| Crystal | Symmetry | System | Theory | Result |
|---|---|---|---|---|
| orthorhombic SiSn | Pmma | - | PBEsol | wavenumber of the lowest-lying optical phonon at the Brillouin zone centre (negative if imaginary) 33.50 1/cm |
| trigonal LiAuB2C2 | P-3m1 | - | PBE | ρ_calc 5.524 g/cc; ⟨d_NN⟩ 1.888 Å; unit-cell edge length a 2.719 Å; unit-cell parameter c 11.71 Å; avg. NN distance at the Au site (18 neighbors) 3.843 Å |
| orthorhombic HgZn3Se2Te2 | Pmm2 | -0.5% (001) biaxial strain | Stillinger-Weber (force field) | total energy per atom referenced to zero strain 0.344 meV atom⁻¹; avg. in-plane stress (+ = tension) -0.409 GPa |
| BiAs3Se2Te4 | Imm2 | - | PW91 | DOS near E_F (about ±0.2 eV) 0.517 states/eV per atom |